Calculated properties

Q: What does r²SCAN-D4/SMD//B3LYP-D4 give for Ge–Ge bond rupture on H₂O attack in aqueous medium (germanium represented by the cluster Ge(OH)3–GeH3) (3 additional explicit water molecules, pure water, associative mechanism) (remark: this method missed its lab check; in ωB97M-V/SMD it lies below a neighboring minimum, so is no barrier from that side)?
A: The Gibbs free energy of the first transition state (Ge-O bond formation and 2 H transfers) relative to the separated reactants at 25 °C is 66.2 kJ mol⁻¹.

Task: estimate the ωB97M-V/SMD//B3LYP-D4 result for the aqueous oxidation of the Si-H bond of SiH-H on an edge of a ten-atom cage cut from silicon and capped with H, as on a (100) face (a cluster model of silicon) by peracetic acid (3 extra explicit H2O, [etchant] = 1 M, multistep oxidation pathway) (remark: this method missed its lab check; in ωB97M-V/SMD it lies below a neighboring minimum, so is no barrier from that side).
Answer: Gibbs free energy of the first transition state (Si-O bond formation and 2 H transfers) relative to the separated reactants at 25 °C 89.4 kJ mol⁻¹

Q: What does LC-ωPBE-D3(BJ)/SMD//B3LYP-D4 give for Ge–Ge bond rupture on H₂O attack in aqueous medium (germanium represented by the cluster GeH(GeH3)F–GeH3) (3 additional explicit water molecules, pure water, associative mechanism) (remark: this method missed its lab check; no saddle was found, so a constrained structure stands in for it; in ωB97M-V/SMD it lies below a neighboring minimum, so is no barrier from that side)?
A: The Gibbs free energy change at 25 °C from the separated reactants to transition state 1 (Ge-O bond-forming step) is 18.2 kJ mol⁻¹.

Q: What does ωB97M-V/SMD//B3LYP-D4 give for the aqueous oxidation of the Si-Si bond of Si(OH)-Si at a corner of a ten-atom cage cut from silicon and capped with H, as on a (111) face (a cluster model of silicon) by H2O2 (3 extra explicit H2O, [etchant] = 1 M, multistep oxidation pathway) (remark: this method missed its lab check; in ωB97M-V/SMD it lies below a neighboring minimum, so is no barrier from that side)?
A: The ΔG_TS1 referenced to the separate reactants (Si–O bond making and H transfer, T = 25 °C) is 80.7 kJ mol⁻¹.